{"formula": "Sc3MoN4", "sg": "P2/c", "xc": "r2SCAN", "volume [Å³ per atom]": 10.9}
{"formula": "NaTbSi2O6", "sg": "P-1", "xc": "r²SCAN+rVV10", "volume [Å³ per atom]": 13.9}